First-principles data

Q: What does DFT-PBEsol give for a (010) film of Sn8AuPd (~12 Å thick, indexed on the ordered crystal's axes, outermost Sn replaced by Sb)?
A: The vacuum work function is 4.30 eV.

Q: What does DFT (LDA) give for a neutral Al vacancy (site 3 of 5) in Al5BN4P2 (P3m1) (36-atom cell)?
A: The mean outward relaxation of the nearest neighbours around the defect is -0.152 Å and the largest displacement magnitude among host-lattice atoms is 2.067 Å.

Task: estimate the DFT-PBE result for a (001) slab of TaLuO4 (P2/c) (d_slab = 10.5 Å).
Answer: VBM depth below vacuum 6.56 eV

Q: What does DFT-PBEsol give for a (100) slab of Sn3Cu2Au (C2/m) (d_slab = 10.9 Å)?
A: The vacuum work function is 4.39 eV.

Task: estimate the DFT-PBE result for a neutral O_i center in CuS2 (Pa-3) (supercell of 24 atoms).
Answer: density of states N(E) averaged over approximately EF ± 0.4 eV 0.457 states/eV per atom

Q: What does DFT-PBE give for ordered Al0.375Ga0.625Te0.25Se0.25S0.5 (P1)?
A: The electron effective mass is 0.61 m₀.

Task: estimate the DFT-PBE result for a (0001) slab of 4H-Ge (film thickness: 13.3 Å, termination: H).
Answer: VBM depth below vacuum 4.40 eV

Task: estimate the PW91 result for a Ga_Si center (next to 3 Si and 1 Sn) in ordered Si0.5Sn0.5 (R3m) (doped with 25% gallium).
Answer: density of states N(E) averaged over approximately EF ± 0.4 eV 0.243 states/eV per atom

Q: What does DFT-PBEsol give for a (110) slab of chalcopyrite AlCuTe2 (d_slab = 6.4 Å)?
A: The ⟨dNN⟩ is 2.547 Å, the separation of the film's two opposite outermost atomic planes is 4.875 Å and the minimum interatomic distance is 2.513 Å.

Q: What does PBE+D3(BJ) give for TiSn2S6 (C2/m)?
A: The length of lattice vector a is 12.93 Å, the cell length b is 3.571 Å, the cell parameter along the c axis is 8.539 Å, the crystal density is 4.147 g cm⁻³, the ⟨dNN⟩ is 2.501 Å and the lattice angle β of the conventional cell is 104.0 °.

Q: What does PBE+D3(BJ) give for a sheet of VPBr (P63mc) (3 layers)?
A: The cleaving energy is 0.71 J m-2.

Q: What does DFT (r2SCAN) give for an Ag_Mg center (site 2 of 2) in ordered Mg0.6Zn0.4S (I4/mmm) (doped with 16.7% silver)?
A: The length of lattice vector a is 3.638 Å, the cell parameter along the c axis is 25.91 Å, the mean distance between the dopant and its 6 nearest neighbours is 2.612 Å and the relative change in volume per atom is 0.438 %.

Q: What does DFT (r2SCAN) give for InAl2N2P (P3m1)?
A: The calculated band-gap energy is 0.00 eV.

Q: What does PBE+D3(BJ) give for a sheet of BiLiCl4 (C2/m) (1-layer slab)?
A: The ⟨dNN⟩ is 2.635 Å, the thickness d from the bottommost to the topmost atom is 3.137 Å, the length of lattice vector a is 3.907 Å and the cell length b is 6.618 Å.

Task: estimate the DFT-PBE result for a neutral Si_Ge center in ordered ZnSi0.5Ge0.5As2 (I-4) (40-atom cell, μi = μi(pure element)).
Answer: E_f -0.12 eV

Q: What does DFT (r2SCAN) give for a (10-10) slab of Al5Nb (P6_322) (d_slab = 13.0 Å)?
A: The density of states N(E) averaged over approximately EF ± 0.2 eV is 0.406 states/eV per atom.

Q: What does rSCAN give for MoRuN2 (P63/mmc)?
A: The density of states N(E) averaged over approximately EF ± 0.4 eV is 0.732 states/eV per atom.

Q: What does DFT-PBEsol give for AlGa2NP2 (Imm2)?
A: The bulk modulus K is 107 GPa.

Task: estimate the r2SCAN+rVV10 result for a neutral Sb_i center in GeBi3SbSe7 (P3m1) (supercell of 36 atoms).
Answer: largest displacement magnitude among host-lattice atoms 0.787 Å

Q: What does DFT (LDA) give for an In_Al center in layered hexagonal AlN (1 of 16 replaced) (remark: doubtful: it includes the strain energy of another functional's geometry)?
A: The substitution energy E_sub is 4.29 eV.

Q: What does DFT-PBEsol give for a neutral Al vacancy (next to 3 P and 1 Sb) in Al2PSb (R3m) (28-atom cell)?
A: The mean outward relaxation of the nearest neighbours around the defect is -0.135 Å and the largest displacement magnitude among host-lattice atoms is 0.598 Å.

Task: estimate the DFT (r2SCAN) result for Y2STe2 (Amm2).
Answer: bulk modulus K 51 GPa

Task: estimate the hybrid DFT (HSE06) result for the (11-20) surface of YAl3N4 (P3m1) (4.9 Å film).
Answer: calculated minimum direct band gap 2.599 eV

Task: estimate the PBE0@PBE result for ordered Ga0.5Al0.5As0.5Sb0.5 (P3m1) (at a (0001) biaxial strain of -2%, indices referred to the ordered structure's axes).
Answer: calculated width of the largest electronic gap close to EF 1.861 eV and calculated energy of the lowest unoccupied state relative to the highest occupied state 1.861 eV